MnSn2F6 in C2/c was studied in r2SCAN+U+rVV10, where its avg. Bader vol. (Mn) equals 11.1 Å^3, its avg. Bader vol. (Sn) equals 23.0 Å^3 and its avg. Bader vol. (F) equals 15.2 Å^3.
Within r2SCAN+rVV10, C17H18O4 in Cc is found to have an avg. Bader vol. (C) of 10.0 Å^3, an avg. Bader vol. (H) of 6.4 Å^3 and an avg. Bader vol. (O) of 14.8 Å^3.
Within DFT-r2SCAN, Fe3NiAs4 in Pm is found to have an avg. Bader vol. (Fe) of 10.7 Å^3, an avg. Bader vol. (Ni) of 11.0 Å^3 and an avg. Bader vol. (As) of 17.3 Å^3.
Within DFT-r2SCAN, YAgIn5 in P4/mmm is found to have an avg. Bader vol. (Y) of 17.4 Å^3, an avg. Bader vol. (Ag) of 21.3 Å^3 and an avg. Bader vol. (In) of 26.7 Å^3.
cesium mercury bismuth hydride (Cs2HgBiH) in P2_1/m was studied in r2SCAN+rVV10, where its avg. Bader vol. (Cs) equals 43.3 Å^3, its avg. Bader vol. (Hg) equals 33.9 Å^3, its avg. Bader vol. (Bi) equals 55.6 Å^3 and its avg. Bader vol. (H) equals 14.6 Å^3.
Within DFT-r2SCAN, the Sc-Zr-Ag compound ScZr2Ag6 in R-3m is found to have an avg. Bader vol. (Sc) of 12.2 Å^3, an avg. Bader vol. (Zr) of 16.5 Å^3 and an avg. Bader vol. (Ag) of 20.6 Å^3.
Within DFT-r2SCAN, YIrAl5 in P4/mmm is found to have an avg. Bader vol. (Y) of 15.4 Å^3, an avg. Bader vol. (Ir) of 41.7 Å^3 and an avg. Bader vol. (Al) of 13.9 Å^3.
Ca2PI in R-3m was studied in r2SCAN+rVV10, where its avg. Bader vol. (Ca) equals 14.7 Å^3, its avg. Bader vol. (P) equals 39.9 Å^3 and its avg. Bader vol. (I) equals 47.6 Å^3.